Computed values

Calculations on Ca3SbN (#194) with r²SCAN yield a calculated least direct gap of 1.30 eV and a calculated band gap with spin-orbit coupling of 0.96 eV.
Calculations on K3Ce3PaSe8 (R-3m) with r2SCAN+rVV10 shifted to the HSE06 gap yield a refractive index at 589 nm (across c) of 2.35 and a refractive index at 589 nm (along c) of 2.12.